r2SCAN meta-GGA predicts that fluorine interfacial diffusion at the coincidence-lattice interface of Ir(111) against O-terminated SiO2 α-quartz (0001) (matched at 13:4 surface cells, rotated by 13.9°, SiO2 strained by -0.4% and -0.4%) (remark: this method missed its lab check; an idealized interface) has a F–V pair migration energy along [-101] (Ir sites) of 3.16 eV and a F–V pair migration energy along [1-21] (Ir sites) of 3.16 eV.
RPBE gives F lattice diffusion in face-centred cubic Ir (remark: the same calculation in r2SCAN missed its lab check) an Em of the F–vacancy complex on Ir sites of 2.50 eV and an interstitial F hop barrier of 1.27 eV.